HSE06 run on 6H-rubidium magnesium chloride finished: calculated VBM–CBM gap = 6.34 eV
r2SCAN+rVV10 run on Cs10Ag5MnTa4Te20 (space group No. 15) finished: shear modulus μ = 5 GPa, modulus of elasticity in tension = 13 GPa
r2SCAN run on Hf8HgZn2C6Bi (space group No. 11) finished: mean atomic volume = 15.5 Å³ per atom
RPBE run on (10-10) MnAg3Sn4 surface (space group No. 164) finished: ΔE_CO* (RPBE) = -0.59 eV
r2SCAN run on IrAlSi (space group No. 216) finished: E_f = -0.67 eV per atom
r2SCAN run on Na8Mg9Al6SiP16 (space group No. 1) finished: mean atomic volume = 20.8 Å³ per atom
r2SCAN run on K3Cu2Au11 (space group No. 71) finished: volumetric mass density = 11.96 g/cm3, decomposition energy (negative if stable) = 12 meV per atom, cohesive energy (E_coh) = 3.23 eV per atom, total density of states (TDOS) at EF = 0.23 per eV per atom
r2SCAN+rVV10 run on Nd7B8C8Te2SeS2 (space group P1) finished: volumetric mass density = 6.16 g/cm3, decomposition energy (negative if stable) = 26 meV per atom, total density of states (TDOS) at EF = 0.14 per eV per atom
HSEsol run on LaCd12Zn3NTe15 (space group No. 160) finished: net magnetic moment μ = 0.00 μB/atom
r2SCAN run on AcGaO3 (space group No. 167) finished: mean atomic volume = 12.3 Å³ per atom
r2SCAN+rVV10 run on lithium gallate (space group No. 62) finished: calculated VBM–CBM gap = 4.45 eV; vs lab value: LiGaO2 (orthorhombic, Pna21): band gap = 5.6 eV
r2SCAN run on (110) FeCoSb surface (space group No. 216) finished: surface energy σ = 1.53 J m⁻²
HSE06 run on Ag2BeSiO4 (space group No. 7) finished: calculated VBM–CBM gap = 2.59 eV
r2SCAN+rVV10 run on (001) SrCaMgGeSiO7 surface (space group No. 4) finished: ionization potential (semilocal DFT) = 3.94 eV, electron affinity χ from a semilocal functional = -0.69 eV
HSE06 run on Cu2ZnSiSe2S2 (space group No. 5) finished: calculated direct band gap = 2.05 eV, bandgap calculated with spin–orbit coupling (SOC) = 2.02 eV, volumetric mass density = 4.64 g/cm3, decomposition energy (negative if stable) = 11 meV per atom
r2SCAN+rVV10 run on Cs2MgZnAs2 (space group P-4m2) finished: net magnetic moment μ = 0.00 μB/atom